Calculated properties

When the KSbS₂(001) surface in C2/c, no. 15 (11.9 Å film) is calculated with GGA-PBEsol, the electron affinity is 3.57 eV. We ran GGA-PBE on the antifluorite lithium sulfide(111) surface (9.9 Å film) and found that its ionisation energy is 4.67 eV. We ran DFT-LDA on α-SnO in P4/nmm (remark: doubtful: it includes the strain energy of another functional's geometry) and found that its ΔE_f is -1.52 eV/atom. Experimentally, SnO (P4/nmm) has a formation enthalpy of -286 kJ/mol, or -1.48 eV/atom (tetragonal). When NbWSi₄ in P-1, no. 2 is calculated with r²SCAN, the Debye temperature from elastic constants is 643.6 K.